[r²SCAN] NbO(PO4) (niobium oxyphosphate) (P4/n): principal EFG component V_zz at the Nb site = 0.87 ×10²¹ V/m², Nb-site field-gradient asymmetry parameter = 0.00, modulus of the niobium nuclear quadrupole coupling e²Qq/h = 6.75 MHz, highest Nb NQR frequency = 1.12 MHz, principal EFG component V_zz at the P site = 1.28 ×10²¹ V/m², P-site field-gradient asymmetry parameter = 0.00
[r2SCAN+rVV10] Na2LiNpBr6 (R3): size of the spin moment per neptunium atom with spin-orbit interaction included = 3.62 μB, total spin magnetic moment with spin-orbit coupling = 3.88 μB per formula unit
[r²SCAN] Ba3Ag11 (Immm): nearest-neighbour Ag–Ag distance = 2.81 Å, shortest Ba–Ag bond length = 3.31 Å
[r²SCAN] dehydrated natrolite (Na2Al2Si3O10) (C2): K/μ = 1.36, longitudinal sound velocity v_L = 5.69 km s⁻¹, S-wave velocity V_S = 3.46 km s⁻¹, mean acoustic wave velocity = 3.82 km s⁻¹, Debye temperature T_D = 491 K, κ_min = 1.3 W m⁻¹ K⁻¹
[r²SCAN] Zr3Fe20B6 (Fm-3m): volume magnetization μ_0M = 1.62 T, spin polarization at the Fermi level = -42 %
[r²SCAN] Y3Mg8 (R-3m): average volume per atom = 24.9 Å3/atom
[r²SCAN] Nb5Ru6Cu (Immm): 4d-projected electron count per Nb site in the occupied bands = 4.0, Nb 4d-band center vs. E_F (occupied states) = -3.64 eV, 4d-projected electron count per Ru site in the occupied bands = 7.3, Ru 4d-band center vs. E_F (occupied states) = -3.45 eV, 3d-projected electron count per Cu site in the occupied bands = 9.7, Cu 3d-band center vs. E_F (occupied states) = -2.76 eV
[r²SCAN] CaSnGe (Cmcm): nearest-neighbour Ge–Ge distance = 2.57 Å, shortest Sn–Ge bond length = 3.03 Å, shortest Ca–Ge bond length = 3.07 Å
[r²SCAN] Mg2In5Ga2 (P-1): (ρλ)_max (worst transport axis) = 13.8 ×10⁻¹⁶ Ω m²
[r2SCAN+U+rVV10 shifted to the HSE06 gap] Rb2MnBr4 (I4/mmm): energy at which direct absorption first reaches 1 per micrometre = 5.10 eV, calculated absorption threshold measured from the band-gap energy = 0.48 eV, energy at which direct absorption first reaches 10 per micrometre = 5.28 eV, α_dir(589 nm) = 0.00 per μm, ideal PCE at 0.5 μm absorber thickness (direct transitions only) = 0.0 %
[r2SCAN+rVV10] SrBi2Cu2O4Te2 (I4/mmm): elastic constant C11 = 105 GPa, elastic constant C12 = 61.1 GPa, elastic constant C13 = 24.1 GPa, elastic constant C33 = 39.5 GPa, elastic constant C44 = 20.9 GPa, elastic constant C66 = 46.1 GPa
[r²SCAN] Mn4CuGaC2 (P-6m2): average volume per atom = 11.1 Å3/atom
[r2SCAN+rVV10] C6H6CuIN2O (P2_1/c): calculated band gap = 1.45 eV
[r2SCAN+rVV10 shifted to the HSE06 gap] Ca5PoSe4 (I4/m): energy at which direct absorption first reaches 1 per micrometre = 3.32 eV, calculated absorption threshold measured from the band-gap energy = 0.64 eV, energy at which direct absorption first reaches 10 per micrometre = 3.84 eV, α_dir(589 nm) = 0.00 per μm, ideal PCE at 0.5 μm absorber thickness (direct transitions only) = 2.0 %
[r²SCAN] TlVPS5 (C2/m): magnetic moment per atom = 0.12 Bohr magnetons per atom
[r²SCAN] Y2Zn6Al (C2/m): Y 4d contribution to N(E_F) in states per eV per Y atom = 1.05, Zn 3d contribution to N(E_F) in states per eV per Zn atom = 0.010, Al 3p contribution to N(E_F) in states per eV per Al atom = 0.24
[r2SCAN+SOC] Y2O2(SeO4) (I4_1/acd): band gap E_g including spin-orbit coupling (r2SCAN) = 3.58 eV
[r²SCAN] TiMnCoPt (Pmmm): local magnetic moment on Ti = -0.71 μB, local magnetic moment on Mn = 3.55 μB, local magnetic moment on Co = 1.55 μB, local magnetic moment on Pt = 0.10 μB
[r²SCAN] Li3Mg2TaO6 (C2/m): principal EFG component V_zz at the Mg site = 0.36 ×10²¹ V/m², Mg-site field-gradient asymmetry parameter = 0.32, modulus of the magnesium nuclear quadrupole coupling e²Qq/h = 1.73 MHz, highest Mg NQR frequency = 0.508 MHz, principal EFG component V_zz at the Ta site = 9.45 ×10²¹ V/m², Ta-site field-gradient asymmetry parameter = 0.43
[r²SCAN] Mg3Cu8Zn (R3m): plasma frequency = 6.78 eV, r.m.s. Fermi speed = 8.05 ×10⁵ m/s, product of resistivity and mean free path = 9.41 ×10⁻¹⁶ Ω m², smallest principal plasma frequency = 6.70 eV, maximum Drude plasma frequency = 6.93 eV, product of resistivity and electron mean free path along the most favourable axis = 9.19 ×10⁻¹⁶ Ω m²
[r²SCAN] Sc2Ir5SnSi2 (P4/mbm): elastic constant C11 = 338 GPa, elastic constant C12 = 139 GPa, elastic constant C13 = 149 GPa, elastic constant C33 = 406 GPa, elastic constant C44 = 108 GPa, elastic constant C66 = 126 GPa
[r2SCAN+rVV10] Rb3MnS3 (P2_1/c): principal EFG component V_zz at the Mn site = -1.14 ×10²¹ V/m², Mn-site field-gradient asymmetry parameter = 0.21, modulus of the manganese nuclear quadrupole coupling e²Qq/h = 9.09 MHz, highest Mn NQR frequency = 2.70 MHz
[r2SCAN+rVV10] La3RuBi (Pm): 5d-projected electron count per La site in the occupied bands = 2.1, La 5d-band center vs. E_F (occupied states) = -2.05 eV, 4f-projected electron count per La site in the occupied bands = 0.2, La 4f-band center vs. E_F (occupied states) = -1.81 eV, 4d-projected electron count per Ru site in the occupied bands = 7.3, Ru 4d-band center vs. E_F (occupied states) = -2.50 eV
[r²SCAN] TiRhPt2 (P4/mmm): L* = 84, CIELAB red-green coordinate a* = 2, CIELAB b* (+ yellow, − blue) = -5, CIELAB chroma C* = 6